Calculated properties

compound  symmetry  method  barrier to sliding [meV/Å²]  barrier to sliding, at the harder gap if there are two [meV/Å²]
Ge2Te3  P-31m  r2SCAN+rVV10  2.18  2.18